Computed values

[GGA-PBEsol] PbHfO3 in Pnma, (001) surface, 8.7 Å film: mean nearest-neighbour distance = 2.101 Å, vertical distance between the film's topmost and bottommost nuclei = 7.674 Å, shortest interatomic distance d_min = 1.943 Å
[DFT-LDA] trigonal Al3NiPd in P3m1, #156, (11-20) surface, 8.1 Å thick layer: mean nearest-neighbour distance = 2.426 Å, vertical distance between the film's topmost and bottommost nuclei = 6.178 Å, shortest interatomic distance d_min = 2.343 Å